Computed values

compound, space group, case, theory, result
LaNiAl, C2/m, -, HISS+SOC, atomic volume 20.9 Å³ per atom
Ca2LaNbO6, C2/m, lattice parameters set to Sr2LaNbO6 values, evGW@r²SCAN, calculated smallest direct gap 5.431 eV
beta-Ga2Se3, Cc, +1.8% [100]/[010] shear strain, r2SCAN meta-GGA, avg. NN distance rNN 2.385 Å; shortest Ga–neighbor distance in the first coordination shell 2.336 Å; d_max from Ga to its first coordination shell 2.471 Å
Rb2ScSbSe4, P2/m, -, r2SCAN meta-GGA, average distance from the Se site to its 3 nearest neighbors 2.827 Å